Simulation summary

Compound & Symmetry & Case & Theory & Remark & Result \\
\hline
amorphous Si$_3$N$_4$ surface with 4.3 NH$_2$ nm⁻² and 4.3 NH nm⁻² & - & reaction N-H* + Hf(NMe2)4 → N-Hf(NMe2)3* + HNMe2 (Hf(NMe2)4 = tetrakis(dimethylamido)hafnium) at a full inhibitor layer of 1,2,4-triazole (bound by triazole + NH2* → C2H2N3* + NH3; 3.4 per nm²), less one molecule per cell,, supercell area of 1.16 nm² & r²SCAN+rVV10 & not checked against measurements; its edge-sharing tetrahedra may be unusually reactive; one patch of a glass that a learned potential made; the slab has a lower form & transition-state energy (relative to the separated reactants) -0.14 eV; activation barrier (from the adsorbed state) 1.22 eV; shift of the transition-state energy by the inhibitor (inhibited less uninhibited surface, each at its best site) 0.77 eV; reaction energy (from the separated reactants to the adsorbed products) -0.30 eV; reaction energy (from the separated reactants to the separated products) -0.40 eV \\
decomposition of CH$_2$CCHCC* to CHCCHCC* and H* on the Sc/Si-terminated (010) surface of ScSi indexed with c < a < b & - & - & rev-vdW-DF2 & this method missed its lab check & activation barrier from the adsorbed reactant 1.05 eV \\
aqueous cleavage of the Ge-S bond of Ge(OH)3-SGeH3 (a cluster model of sulfur-passivated germanium) by HF with H3O⁺ & - & microsolvated by 3 additional H2O, c(preassociated etchant) = 1 mol/L, associative path & ωB97M-V/C-PCM//B3LYP-D4 & this method missed its lab check & Gibbs energy barrier at 25 °C (largest rise from the reactants or any minimum reached first) 72.0 kJ/mol; log10 of the Eyring rate per bond in s⁻¹ (25 °C, 1 mol/L of preassociated etchant) 0.2 \\
surface reaction CHCH(O)CHC(ads) + O(ads) → CCHCH(C)O(ads) + OH(ads) on Ru(0001) & - & - & r²SCAN+rVV10//rev-vdW-DF2 & not checked against measurements & reaction energy (each species adsorbed separately) 0.45 eV \\
polar dissociation of an isolated GeH$_2$(NH$_2$) molecule to GeH(NH$_2$)⁺ and H⁻ by electron impact & - & - & CCSD(T)//ωB97X-D3(BJ) & not checked against measurements & thermochemical threshold energy at 0 K 9.72 eV \\
the aqueous cleavage of the Si-Si bond of SiH(SiH3)2-SiH3 (a cluster model of silicon) by HF with acetic acid & - & 3 further explicit waters, etchant at 1 mol/L, its parts already together, associative path & ωB97M-V/C-PCM//B3LYP-D4 & this method missed its lab check; the change with temperature is unreliable & log10 of the Eyring rate per bond in s⁻¹ (80 °C, 1 mol/L of preassociated etchant) -8.7 \\
the third transition state in the aqueous cleavage of the Ge-Ge bond of Ge(GeH3)2(OH)-GeH3 (a cluster model of germanium) by OH⁻ & - & 3 further explicit waters, etchant at 1 mol/L, associative path; at this point: H transfer & ωB97M-V/SMD//B3LYP-D4 & - & intrinsic atomic orbital charge on the central Ge 0.90 e; intrinsic atomic orbital charge on the leaving Ge -0.05 e \\
interstitial H near the interface between nitrided SiO$_2$ and the polar faces of 4H-SiC & - & defect 3.5 Å deep in amorphous SiO$_2$ from interface no. 1, nitridated SiO$_2$ on the Si face of (0001) 4H-SiC, bonding to 1 O at net charge +1 and 1 Si at -1 & DFT-r2SCAN & one site in one model; its depth differs with its charge; the same calculation in HSE06 missed its lab check & transition level above valence band of 4H-SiC (+1/-1) 1.83 eV \\
gas-phase dissociative electron attachment e⁻ + MoMeCl3 → MoCl3⁻ + CH3 & - & - & PBE0-D3(BJ)//ωB97X-D3(BJ) & not checked against measurements & thermochemical threshold energy at 0 K -0.13 eV \\
protonolysis reaction SnCl$_2$(g) + HCOOH(g) → Sn(HCOO)Cl(g) + HCl(g) & - & - & ωB97X-D3(BJ) & - & reaction entropy at 298 K and 1 bar -24.9 J/(mol K); zero-point contribution to the reaction enthalpy -11.4 kJ/mol \\
decomposition SiH$_2$F* → SiH$_2$* + F* over Si-terminated IrSi(011), indexed with b < a < c & - & - & harmonic transition-state theory on RPBE//rev-vdW-DF2 & the saddle has no imaginary mode on a rigid slab & log10 of the forward rate constant in s⁻¹ (200 °C) 8.0; log10 of the forward rate constant in s⁻¹ (300 °C) 8.8; log10 of the forward rate constant in s⁻¹ (400 °C) 9.4; log10 of the backward rate constant in s⁻¹ (300 °C, per site at unit coverages) 6.3 \\
monoclinic ordered Sc$_{0.125}$Al$_{0.875}$N & Cm & zirconium-for-scandium substitution, ordered phase of the alloy & DFT-HSE06 & a further charge may be stable; this method missed its lab check & highest stable charge 1 e; lowest stable charge 0.00 e \\
one Ga atom in Mo(100) (substitutional site, top surface layer) & - & - & BEEF-vdW on rescaled rev-vdW-DF2 geometries & the same calculation in rev-vdW-DF2 missed its lab check on pure metals & substitution energy (Ga taken from gaseous GaH3 minus 3/2 H2, Mo returned to solid Mo) -3.01 eV \\
the gas-phase dissociation BH2(NCO) → BH2 + NCO & - & - & ωB97M-V//ωB97X-D3(BJ) & not checked against measurements & bond dissociation energy at 0 K 5.94 eV \\
HfS$_2$ monolayer on a polar CuInP$_2$S$_6$ monolayer & - & √3×√3 on 1×1 cells, rotated by 30°, the polar layer strained to fit & r²SCAN+rVV10 & not checked against measurements & biaxial strain of the CuInP2S6 layer 3.21 %; magnitude of the electrostatic potential step across a lone CuInP2S6 layer on this lattice 0.502 V; biaxial strain of the HfS2 layer 0.00 % \\
amorphous mixed oxide of indium, gallium and zinc in the atomic proportions 1:2:1 & - & Zn atom (neighbours O at 1.94, 2.05, 2.07, 2.09 and 2.13 Å; nearest metal Ga at 2.83 Å), sample 2, generated by quenching, no defect introduced & r²SCAN ΔSCF & not checked against measurements; a learned potential made the glass & core-level Zn 2p binding-energy shift (relative to its element's mean in the defect-free film) -0.13 eV \\
HF/α-cristobalite SiO$_2$(101) with 4.9 Si–H nm⁻² & - & non-dissociative adsorption, θ = 0.61 nm⁻² & rev-vdW-DF2//r²SCAN+rVV10 & not checked against measurements & adsorption energy (negative if bound) -0.28 eV \\
amorphous InGaZnO$_4$ with a low mass density of 5.24 g cm⁻³ & - & O atom (bonded to 1 In, 1 Ga and 1 Zn at 1.83 to 2.10 Å), sample 1, generated by quenching, no defect introduced & LAK on r²SCAN geometries & such values missed their lab check; a learned potential made the glass & quadrupole coupling C_Q of ¹⁷O 5.05 MHz \\
H-terminated AlN(0001) & - & reaction GaCH3(g) + H* → GaH(CH3)* (insertion in a surface bond) at a surface Al atom, H coverage of 3/4 monolayer, surface supercell of 1.00 nm² & HSE06-D3(BJ)//r²SCAN+rVV10 & not checked against measurements; other bonds change too; the saddle may be that of another motion & reverse barrier 1.44 eV \\
ThCr2Si2-type ScCo$_2$Si$_2$ & - & (110) surface orientation, [1$\bar{1}$0] transport direction, no grain boundaries, purely diffuse surface scattering & r²SCAN + a Boltzmann size-effect model & not checked against measurements; its bulk resistivity comes from a calculation that missed its lab check & square-wire resistivity at 295 K (5 nm wide) 56.8 μΩ cm; square-wire resistivity at 295 K (10 nm wide) 37.5 μΩ cm; square-wire resistivity at 295 K (20 nm wide) 27.7 μΩ cm \\
dissociative splitting of N$_2$(ads) to 2 N(ads) over Si-terminated NbSi$_2$ (10$\bar{1}$2) & - & - & r²SCAN+rVV10//rev-vdW-DF2 & not checked against measurements; the surface itself rearranges & reaction energy (each species adsorbed separately) -2.08 eV \\
monoclinic HfO$_2$ & P2$_1$/c & fluorine-for-oxygen substitution neighboring an oxygen vacancy, charge -2, spin 1/2, on the O site with 4 Hf at a mean 2.20 Å and the O site with 3 Hf at a mean 2.08 Å, about C1 symmetry, nucleus: F with 3 Hf at 2.11 to 2.25 Å, part of the defect, 3.77 Å from the atom with the most spin & r²SCAN on HSE06 geometries & in a test radical the isotropic part was over 25% off the all-electron value & isotropic ¹⁹F hyperfine coupling a 6.04 MHz; axial ¹⁹F hyperfine coupling b (A∥ = a + 2b) -1.66 MHz \\
MgO & Fm-3m & Sb on Mg's site, charge +3, no free-carrier scattering, 1e20 defects/cm³ & HSE06 (partly with r²SCAN force constants) + T-matrix and Boltzmann transport & the same calculation in r2SCAN missed its lab check on dopants that give free carriers; the defect's scattering is probably a little low & reduction of the lattice thermal conductivity at 300 K 33 %; added thermal resistivity at 300 K 8.9 m K/kW \\
otherwise clean Si(001)-(2×1) surface & - & band of the Ge-H stretch of GeH bonded to Ge and two Si (2 modes per cell) at the reacting site before the step H* + H* → H2(g) (at the two atoms of one dimer (Ge-H and Ge-H)), simulation cell of 2.4 nm² & r²SCAN+rVV10 & - & harmonic wavenumber of the band's lowest mode 2074 cm-1; harmonic wavenumber of the band's highest mode 2082 cm-1 \\
antipolar orthorhombic Hf$_{0.5}$Zr$_{0.5}$O$_2$ (Pbca) with 3.12 cat.% Y, 3.12 cat.% Gd and charge-compensating oxygen vacancies (1.56% of O sites) & - & relaxed lattice parameters and positions (zero stress), one Hf$_{15}$Zr$_{15}$YGdO$_{63}$ SQS, no configurational averaging & DFT-r2SCAN & not checked against measurements & shortest edge of the pseudocubic cell 5.044 Å; middle edge of the pseudocubic cell 5.110 Å; longest edge of the pseudocubic cell 5.265 Å \\
bare W(110) surface & - & MoF6 adsorbed on a full inhibitor layer of pyridine (bound by pyridine → C5H4N* + ½ H2; 4.7 per nm²), supercell area of 1.48 nm² & rev-vdW-DF2//r²SCAN+rVV10 & not checked against measurements; the adsorbed precursor is ionized, so this holds only at about one per cell & molecular adsorption energy (negative if bound) -1.77 eV \\
ZnO & - & nitrogen-for-oxygen substitution, charge +1, spin 1, about C1 symmetry, nucleus: Zn with 3 O at 1.92 Å and 1 N at 2.19 Å, 2.19 Å from the atom with the most spin, mean of 2 alike & DD-PBE0 on HSE06 geometries & this charge is never the stable one; the isotropic part lacks core polarization & isotropic ⁶⁷Zn hyperfine coupling a -24.8 MHz; axial ⁶⁷Zn hyperfine coupling b (A∥ = a + 2b) 4.32 MHz \\
N dopant at the O site of amorphous Ga-Zn-O with cation ratio Ga:Zn = 1:2 & - & O site, original bond lengths 1.92 Å (Ga) and 1.96, 1.99, 2.09 Å (Zn) & DD-PBE0 & a learned potential made the glass; not checked against measurements, and a related check on crystals missed; a single hole may be bound too weakly; one site in one model & effective correlation energy U -0.45 eV \\
otherwise clean Si(001)-2×1 & - & reaction Cl* + H* → HCl(g) (recombinative desorption) at neighbouring atoms of two dimers in one row (Si-Cl and Sn-H), 2.36 nm² cell & transition-state theory on RPBE//r²SCAN+rVV10 & r2SCAN+rVV10 missed its lab check on barriers; a state with two lone dangling bonds may have a lower, spin-polarized form; the saddle may be that of another motion & log10 of the rate constant of crossing the barrier in s⁻¹ (400 °C) 3.2; log10 of the rate constant of crossing the barrier in s⁻¹ (600 °C) 5.7; log10 of the rate constant of crossing the barrier in s⁻¹ (800 °C) 7.3; log10 of the rate constant of crossing the barrier in s⁻¹ (1000 °C) 8.3 \\
amorphous mixed oxide of indium, gallium and zinc in the atomic proportions 1:3:2 & - & O atom (bonded to 1 In and 2 Ga at 1.79 to 2.30 Å), sample 7, generated by quenching, no defect introduced & LAK on r²SCAN geometries & such values missed their lab check; a learned potential made the glass & quadrupole coupling C_Q of ¹⁷O 5.41 MHz \\
α-AlF$_3$ (01$\bar{1}$2) surface with one additional AlF$_3$ unit on it & - & reaction Al* + 3 F* + HI(g) → AlF2I(g) + HF(g) at the added Al atom (originally bonded to 5 F), cell area 1.92 nm² & r²SCAN+rVV10 & this method missed its lab check on which materials etch & overall reaction energy per atom removed 3.83 eV \\
amorphous oxide of In and Ga in the atomic ratio 1:1 & - & Ga atom (with a share of the trapped electrons; neighbours O at 1.86, 1.88 and 1.97 Å; nearest metal Ga at 2.58 Å; 1.53 Å from the defect) at an O vacancy (charge 0; the missing O was bonded to 1 In and 2 Ga; nearest metals Ga at 1.5 Å, Ga at 1.6 Å, In at 2.3 Å, In at 3.5 Å and Ga at 3.6 Å) & DFT-r2SCAN & a learned potential made the glass; includes a lasting rearrangement of the glass & gain of s electrons in the atom's sphere (relative to the same atom without the defect) 0.08 \\